## H_i point defect near the interface of a-Al₂O₃ on a-InGaZn₄O₇, depth of 2.2 Å in amorphous InGaZn₄O₇ from interface 1, 1 O neighbor(s) in charge state +1, 2 Ga neighbor(s) in charge state -1
HISS results
remark: one site in one model; one charge is only metastable; the same calculation in HSE06 missed its lab check
+1/0 CTL referenced to the VBM of amorphous InGaZn₄O₇: 6.24 eV

## a-HfO₂/a-InGaZn₄O₇ interface with a nearby oxygen vacancy, 0.2 Å from interface 1 on the amorphous HfO₂ side
HSE06 results
remark: one site in one model; one charge is only metastable; includes a wider rearrangement of the stack; this method missed its lab check
+1/0 CTL referenced to the VBM of amorphous InGaZn₄O₇: 3.78 eV